Relaxed structures from a DFT study of the aqueous cleavage of the Si-N bond of Si(OSiH3)3-NHSiH3 (a cluster model of silicon oxynitride) by H2F3⁻; 3 further explicit waters

They can include metastable forms and fragments. Learned potentials proposed many of the starting structures.

The reactants' complex (3 F, 21 H, 1 N, 6 O and 5 Si atoms, charge -1, singlet), relaxed in B3LYP-D4 in a continuum of water:
36
pbc="F F F"
Si 1.503 0.64 -2.678
O 0.405 -0.184 -1.767
Si 0.237 -1.193 -0.503
O -1.213 -0.792 0.146
Si -2.232 -1.38 1.317
O 0.198 -2.733 -1.025
Si 0.007 -3.748 -2.307
N 1.493 -1.096 0.625
Si 2.676 -2.297 1.004
F -0.496 4.881 0.942
F 1.208 1.482 1.805
F -0.779 1.27 2.945
O -1.949 1.838 -0.757
O -2.498 3.006 1.715
O 0.442 2.991 -0.19
H 0.824 1.812 -3.273
H 2.642 1.078 -1.838
H 2.002 -0.246 -3.758
H -1.458 -1.788 2.511
H -2.953 -2.557 0.775
H -3.196 -0.311 1.648
H 0.418 -3.064 -3.557
H -1.414 -4.157 -2.406
H 0.857 -4.939 -2.079
H 1.546 -0.204 1.138
H 3.374 -2.781 -0.216
H 2.088 -3.488 1.671
H 3.668 -1.682 1.919
H 0.151 1.359 2.422
H -1.918 3.775 1.552
H -1.769 0.902 -0.543
H -2.294 2.218 0.086
H -1.928 2.382 2.215
H 0.795 2.4 0.53
H -0.056 4.077 0.441
H -0.379 2.528 -0.511

The products' complex (3 F, 21 H, 1 N, 6 O and 5 Si atoms, charge -1, singlet), relaxed in B3LYP-D4 in a continuum of water:
36
pbc="F F F"
Si 2.849 -0.608 -0.943
O 1.251 -0.591 -0.507
Si 0.496 -0.594 0.986
O 0.061 -2.016 1.717
Si 0.834 -3.079 2.71
O 0.212 0.879 1.736
Si 0.964 1.601 3.028
N -0.679 -0.657 -2.589
Si -1.756 -2.06 -2.135
F -1.83 3.334 -1.158
F 2.067 -0.667 1.763
F -1.012 -0.501 0.21
O -2.236 1.587 -2.952
O -2.345 2.185 1.164
O 0.67 2.844 -0.564
H 3.52 -1.849 -0.492
H 3.568 0.577 -0.423
H 2.857 -0.568 -2.426
H -0.12 -4.184 2.974
H 1.206 -2.452 4
H 2.046 -3.641 2.066
H 1.062 0.67 4.175
H 2.308 2.1 2.659
H 0.111 2.753 3.406
H -1.242 0.234 -2.72
H -0.957 -2.983 -1.313
H -2.129 -2.678 -3.424
H -2.938 -1.513 -1.451
H -0.162 -0.82 -3.462
H 0.025 -0.486 -1.84
H -0.265 3.068 -0.82
H -2.186 2.628 0.291
H -1.535 1.664 1.317
H 0.559 2.197 0.151
H -3.171 1.339 -2.899
H -2.103 2.287 -2.236

An intermediate (3 F, 21 H, 1 N, 6 O and 5 Si atoms, charge -1, singlet), relaxed in B3LYP-D4 in a continuum of water:
36
pbc="F F F"
Si 0.465 2.997 -1.139
O 0.146 1.864 0.006
Si 0.928 0.47 0.488
O 1.998 0.575 1.77
Si 3.587 0.955 1.923
O -0.394 0.064 1.583
Si -0.312 -0.421 3.148
N 0.724 -1.01 -0.427
Si 1.962 -1.731 -1.414
F -3.856 -1.551 0.419
F -2.56 1.437 -1.866
F 2.266 0.857 -0.623
O -1.234 -0.456 -2.409
O -2.822 0.567 0.672
O -2.865 -2.525 -1.9
H 1.72 3.734 -0.85
H -0.654 3.97 -1.113
H 0.552 2.412 -2.499
H 4.463 -0.01 1.215
H 3.876 2.326 1.433
H 3.903 0.899 3.372
H -1.684 -0.839 3.538
H 0.594 -1.584 3.33
H 0.111 0.664 4.069
H 0.091 -1.681 0.008
H 3.288 -1.825 -0.754
H 2.129 -1.032 -2.711
H 1.509 -3.119 -1.706
H -1.952 0.6 -2.127
H -1.885 0.414 0.995
H -0.523 -0.558 -1.72
H -3.388 -0.594 0.534
H -2.743 0.977 -0.22
H -3.247 -2.256 -1.033
H -1.823 -1.251 -2.272
H -2.37 -3.339 -1.719

An intermediate (3 F, 21 H, 1 N, 6 O and 5 Si atoms, charge -1, singlet), relaxed in B3LYP-D4 in a continuum of water:
36
pbc="F F F"
Si -3.185 1.624 0.814
O -1.938 0.778 0.145
Si -0.539 0.096 0.698
O 0.891 0.948 0.67
Si 1.869 1.466 1.909
O -0.491 -1.498 1.189
Si -1.113 -2.282 2.512
N -0.204 -0.519 -1.111
Si -1.082 -2.003 -1.614
F -0.868 0.614 2.316
F 2.489 -1.188 -1.721
F 3.455 0.734 -2.513
O 1.554 2.476 -1.646
O -0.712 1.722 -2.989
O 2.35 -2.321 0.724
H -3.89 0.816 1.837
H -4.124 1.941 -0.288
H -2.707 2.889 1.423
H 1.314 2.68 2.55
H 2.045 0.396 2.916
H 3.176 1.794 1.294
H -1.04 -3.73 2.209
H -0.313 -1.995 3.725
H -2.524 -1.89 2.73
H -0.436 0.254 -1.763
H -0.294 -3.178 -1.199
H -1.196 -1.965 -3.091
H -2.428 -2.002 -1.008
H 3.012 -0.184 -2.137
H 0.811 -0.691 -1.254
H 1.294 1.989 -0.839
H 2.279 1.927 -2.019
H -1.446 2.259 -2.654
H 0.097 2.107 -2.57
H 1.413 -2.149 0.918
H 2.481 -1.913 -0.161
